We ran r2SCAN on Fe_Ir (next to 6 Ir, 2 Ru and 5 Si) in RuIr3Si2 (ruthenium iridium silicide) (Pmc21) (1 in 12) and found that its substitutional energy is 0.5 eV.

When Sn_Ga in GaTi4GeN2 (P-6m2) (1 in 4) is calculated with r²SCAN+rVV10+SOC (remark: doubtful), the substitutional energy is 0.4 eV.

We ran SOGGA on Zn_Si (4-fold site) in La2TiRh4Si3 (lanthanum titanium rhodium silicide) (C222) (1 in 9) (remark: doubtful: it includes the strain energy of another functional's geometry) and found that its substitutional energy is 1.6 eV.

We ran SevenNet-l3i5 (machine-learned potential) on Ge_Si in CaLaGaSi (calcium lanthanum gallium silicide) (Amm2) (1 in 7) and found that its substitutional energy is -0.3 eV.

We ran PBEsol on Mo_Cd in stannite CdCu2GeTe4 (1 in 5) (remark: doubtful) and found that its substitutional energy is 2.4 eV.

When Y_Ca (8-fold site) in Ca4IrO6 (calcium iridium oxide) (R-3c) (1 in 16) is calculated with PBEsol, the substitutional energy is -1.8 eV.

When S_Br (3-fold site) in NaIBr3 (P-1) (1 in 18) is calculated with HSE06 (remark: doubtful: it includes the strain energy of another functional's geometry), the substitutional energy is 1.7 eV.

When Ta_Hf (site 2 of 2) in ordered HfPtS1.5Se2.5 (P3m1) (1 in 8) is calculated with vdW-DF-C09 (remark: doubtful: it includes the strain energy of another functional's geometry), the substitutional energy is 2.0 eV.

When Pt_Ni in Nb-Fe-Ir-Ni compound NbFeIrNi (Pmmm) (1 in 8) is calculated with r²SCAN+rVV10 (remark: doubtful: it includes the strain energy of another functional's geometry), the substitutional energy is -0.6 eV.

When Co_Cu in Sr-Ni-Cu compound Sr3Ni4Cu4 (I-42m) (1 in 12) is calculated with r2SCAN, the substitutional energy is 0.8 eV.

We ran AM05 on Hg_Al in AgAlS2 (silver aluminum sulfide) (P3m1) (1 in 9) (remark: doubtful: it includes the strain energy of another functional's geometry) and found that its substitutional energy is 3.3 eV.

When Y_Eu in Eu-Pt-In compound EuPt4In (F-43m) (1 in 4) is calculated with PBEsol, the substitutional energy is -0.4 eV.